Simulation summary

According to r2SCAN meta-GGA, a neutral Ru vacancy in CaRuGa2 [Pnma] (Ru-rich) has a unrelaxed formation energy of 1.39 eV and a change of net moment of 0.0 μB.

According to r²SCAN+rVV10 with HSE06 band edges, Se vacancy in Ag2In2TeSe3 [C2] (site 2b at 0 0.76 0.5, in the growth that favours it most) (remark: further charges may be stable) has a formation energy with Fermi level in mid gap of 1.33 eV.